Calculated properties

At the r2SCAN+D3(BJ) level, C4Te6 (space group P21/c) (at 8 GPa) shows a V/N of 20.8 Å³ per atom.
At the PET-OMAD-S (machine-learned potential) level, Pb5Sn2Se7 (space group #71) (Immm order with 29% unlike pairs) shows a V/N of 27.9 Å³ per atom.
At the r2SCAN+rVV10 level, HfTiAg10 (space group #139) shows a V/N of 17.2 Å³ per atom.
At the SG4 level, Au8In2SnPbSb4 (space group Cmmm) shows a V/N of 22.6 Å³ per atom.
At the TM level, ScGeNO2 (space group Imma) shows a V/N of 10.1 Å³ per atom.
According to r2SCAN+D3(BJ), HfZrTiTe6 (space group Cm) (-1% uniaxial strain along [010]) has a V/N of 29.4 Å³ per atom.
At the MACE-MPA-0 (machine-learned potential) level, Ca4AuO5 (space group #87) shows a V/N of 14.1 Å³ per atom.
At the PET-MAD-S 1.6 (machine-learned potential) level, KBiHf2O6 (space group #146) shows a V/N of 14.0 Å³ per atom.